Compound; Space group; System; Theory; Remark; Result
barium zirconium tin oxide (Ba2ZrSnO6); #225; Sb replacing Sn, 1 in 4; DFT-PBEsol; doubtful; "net spin magnetisation per cell 0.407 μB; largest on-site spin moment 0.069 μB"
ordered PtSi0.25Ge0.75; #6; -; DFT-PBEsol; -; volume per atom 16 Å^3/atom
Ga2 S1 Te2; #9; -; PET-OMAD-S (machine-learned potential); -; θ_D^el 172.2 K
Pt-Ni-Cu-Al compound PtNiCuAl2; #156; (11-20) slab, 4.1 Å film; DFT-PBEsol; -; density of electronic states g(E) within roughly 0.2 eV on either side of the Fermi level 0.490 states/eV per atom
ThCr2Si2-type BaCu2S2; -; (100) slab, 3.9 Å film; DFT-PBEsol; -; E_vac − E_CBM 1.9 eV
ordered In0.5Al0.25Ga0.25P0.75As0.25; #38; neutral antisite Al on the In sublattice, 32-atom cell; DFT-r2SCAN; -; "average outward movement of the atoms coordinating the defect site -0.140 Å; maximum displacement of a host atom from its unrelaxed position 0.147 Å"
h-barium titanium oxide; -; Fe replacing Ti (site 2 of 2), 1 in 6; DFT-PBE; -; "length of lattice vector a 5.753 Å; c-axis lattice parameter 14.01 Å; doped-site bond distance d_avg, averaged over the 6 nearest neighbours 1.992 Å; atomic volume change ΔΩ/Ω_0 -0.605 %"
TiTaW2; Cmm2; -; DFT (LDA); -; volume per atom 16 Å^3/atom
F3 Lu2 N3 Y2; #6; -; DFT-PBE; -; m_e* 0.46 m_0
Hf4C3N; P4/mmm; under +1.6% of biaxial strain in the (001) plane; DFT-PBEsol; -; density of electronic states g(E) within roughly 0.4 eV on either side of the Fermi level 0.196 states/eV per atom
nickel hexathiohypodiphosphate; #12; ultrathin sheet, 1 layer; r2SCAN+rVV10; not the ground state; largest on-site spin moment 1.412 μB
Al1 As2 In2 Sb1; #156; neutral antisite As on the Sb sublattice, 24-atom cell, from the pure elements; DFT (LDA); doubtful: it includes the strain energy of another functional's geometry; formation enthalpy -0.4 eV
In1 S6 Sb3; #8; neutral antisite S on the Sb sublattice (site 2 of 3), 30-atom cell; PBE+D3(BJ); -; "average outward movement of the atoms coordinating the defect site -0.027 Å; maximum displacement of a host atom from its unrelaxed position 0.292 Å"
Fe1 H4 Mn1 O4; #10; ultrathin sheet, 2 layers; r2SCAN+rVV10; not the ground state; magnetic moment per atom 0.9 μB per atom
SrCuSb; P63/mmc; (11-20) surface, 8.9 Å film; WC; -; theoretical bandgap 1.0 eV
strontium tellurite; #11; -; DFT-PBEsol; -; E_form -2.0 eV per atom